First-principles data

the reaction SiHF* → SiF* + H* on Si-terminated IrSi(011) (axes b < a < c); optB88-vdW//rev-vdW-DF2 (remark: not checked against measurements); reaction energy (each species adsorbed separately): 0.17 eV
hydroxylated anatase TiO2(001) with 4.7 terminal OH/nm² after adsorption of 3.1 HF/nm², surface unit cell of 1.28 nm²; r2SCAN+rVV10; shift of the vacuum level from the unmodified surface (against the potential deep in the slab): -0.13 eV